Simulation summary

GaSb (F-43m) with Se on 6.25% of the Sb sites (1.1×10²¹ cm⁻³), periodic array of neutral dopants, at the undoped r2SCAN+rVV10 lattice, no spin-orbit coupling
functional: TASK on r²SCAN geometries
remark: the same calculation in HSE06 missed its lab check; the sampled k-points may miss some valleys
increase in the optical gap ΔEg,opt (undoped host, equal electron density in jellium): 0.744 eV
optical mass m_opt with the donors replaced by host atoms and jellium at the same free-electron count: 0.202 m₀
unscreened Drude plasma energy with the dopants replaced by jellium at the same free-electron density: 2.74 eV

rhombohedral (R3m) InGaZnO4 in which 4% of the Zn is replaced by W ([W] = 4.9×10²⁰ cm⁻³), layered crystal, Ga and Zn never sharing a layer, neutral dopant supercell, cell not relaxed after doping (undoped r2SCAN lattice), 3m site, no spin-orbit
functional: TASK on r²SCAN geometries
remark: the same calculation in HSE06 missed its lab check
optical bandgap increase with EF raised rigidly in the undoped host bands to give the same electron count: 1.058 eV
rigid-band electron optical effective mass of the undoped host at equal carrier density: 0.424 m₀
unscreened plasma energy of the undoped host in the rigid-band approximation at the same electron concentration: 1.79 eV

In2O3 (Ia-3) with Ce on 3.12% of the In sites (9.5×10²⁰ cm⁻³), periodic array of neutral dopants, site beside 6 O, at the undoped r2SCAN lattice, site symmetry 2, no spin-orbit coupling
functional: TASK on r²SCAN geometries
remark: the same calculation in HSE06 missed its lab check; another form is close in energy, and other methods may prefer it; dopant states pin the Fermi level, so the carrier count is an estimate
optical bandgap increase with EF raised rigidly in the undoped host bands to give the same electron count: 0.616 eV
rigid-band electron optical effective mass of the undoped host at equal carrier density: 0.325 m₀
unscreened plasma energy of the undoped host in the rigid-band approximation at the same electron concentration: 1.17 eV

ZnTe (F-43m) with 6.25% of the Te atoms replaced by P (1.1×10²¹ cm⁻³), regular array of uncharged dopant atoms, r2SCAN+rVV10-optimized cell of the undoped host, spin-orbit effects omitted
functional: r2SCAN
remark: the same calculation in HSE06 missed its lab check
absorption-edge blueshift of the pristine host in the rigid-band approximation (RBA) at equivalent hole doping: 0.454 eV
optical mass m_opt of the pristine host in the rigid-band approximation (RBA) at equivalent hole doping: 0.543 m₀
unscreened plasma frequency ħω_p (rigid-band model of the undoped host, same hole density): 1.68 eV

Zn2SnO4 (P4122) with 12.5% Ti substitution for Zn (3.1×10²¹ cm⁻³), neutral dopant in a periodic supercell, site coordinated by 6 O, undoped r2SCAN lattice parameters, without SOC
functional: HSE06 on r²SCAN geometries
remark: this method missed its lab check
optical bandgap increase with EF raised rigidly in the undoped host bands to give the same electron count: 1.940 eV
rigid-band electron optical effective mass of the undoped host at equal carrier density: 0.567 m₀
unscreened plasma energy of the undoped host in the rigid-band approximation at the same electron concentration: 2.74 eV

P_Se-substituted γ-InSe (R3m) at an P fraction of 3.12% on the Se site, 5.3×10²⁰ cm⁻³, bulk layered crystal, periodic neutral dopants, site beside 3 In (lower half of its layer, along z), undoped r2SCAN+rVV10 lattice, site symmetry 3m, no SOC
functional: LAK on r²SCAN+rVV10 geometries
remark: the same calculation in HSE06 missed its lab check; another form is close in energy, and other methods may prefer it
increase in the optical absorption threshold energy: 0.483 eV
hole optical effective mass: 0.571 m₀
unscreened plasma frequency: 1.13 eV

CdTe (space group F-43m) doped with 9.0×10²⁰ cm⁻³ Sb occupying 6.25% of the Te sublattice, regular array of uncharged dopant atoms, r2SCAN+rVV10-optimized cell of the undoped host, spin-orbit effects omitted
functional: TASK on r²SCAN geometries
remark: the same calculation in HSE06 missed its lab check
increase in the optical absorption threshold energy: 0.166 eV

CdTe (space group F-43m) doped with 9.0×10²⁰ cm⁻³ I occupying 6.25% of the Te sublattice, regular array of uncharged dopant atoms, r2SCAN+rVV10-optimized cell of the undoped host, spin-orbit effects omitted
functional: r2SCAN
remark: the same calculation in HSE06 missed its lab check
optical bandgap increase with EF raised rigidly in the undoped host bands to give the same electron count: 1.275 eV
rigid-band electron optical effective mass of the undoped host at equal carrier density: 0.368 m₀
unscreened plasma energy of the undoped host in the rigid-band approximation at the same electron concentration: 1.84 eV

GaAlAs2 (P-4m2) with Zn on 12.5% of the Al sites (1.4×10²¹ cm⁻³), ordered alloy, periodic array of neutral dopants, at the undoped r2SCAN lattice, no spin-orbit coupling
functional: HSE06 on r²SCAN geometries
remark: this method missed its lab check
absorption-edge blueshift of the pristine host in the rigid-band approximation (RBA) at equivalent hole doping: 0.389 eV
optical mass m_opt of the pristine host in the rigid-band approximation (RBA) at equivalent hole doping: 0.494 m₀
unscreened plasma frequency ħω_p (rigid-band model of the undoped host, same hole density): 1.95 eV

MgZnO2(Pmc21):Si_Mg 6.25%, 1.3×10²¹ cm⁻³, atomically ordered alloy, neutral dopants on a regular lattice, r2SCAN cell of the dopant-free crystal, SOC off
functional: r2SCAN
remark: the same calculation in HSE06 missed its lab check
optical bandgap increase with EF raised rigidly in the undoped host bands to give the same electron count: 1.588 eV
rigid-band electron optical effective mass of the undoped host at equal carrier density: 0.601 m₀
unscreened plasma energy of the undoped host in the rigid-band approximation at the same electron concentration: 2.46 eV

ZnTe (space group F-43m) doped with 2.8×10²⁰ cm⁻³ Al occupying 1.56% of the Zn sublattice, regular array of uncharged dopant atoms, r2SCAN+rVV10-optimized cell of the undoped host, spin-orbit effects omitted
functional: r2SCAN
remark: the same calculation in HSE06 missed its lab check; the sampled k-points may miss some valleys
increase in the optical gap ΔEg,opt (undoped host, equal electron density in jellium): 0.530 eV
optical mass m_opt with the donors replaced by host atoms and jellium at the same free-electron count: 0.231 m₀
unscreened Drude plasma energy with the dopants replaced by jellium at the same free-electron density: 1.29 eV

heavily doped Ge (Fd-3m) with Mg substituting for 1.56% of the host atoms (6.8×10²⁰ cm⁻³), neutral dopants arranged periodically, fixed undoped r2SCAN cell, without spin-orbit interaction, Ec evaluated at L
functional: TASK on r²SCAN geometries
remark: the same calculation in HSE06 missed its lab check
absorption-edge blueshift of the pristine host in the rigid-band approximation (RBA) at equivalent hole doping: 0.974 eV
optical mass m_opt of the pristine host in the rigid-band approximation (RBA) at equivalent hole doping: 0.297 m₀
unscreened plasma frequency ħω_p (rigid-band model of the undoped host, same hole density): 2.52 eV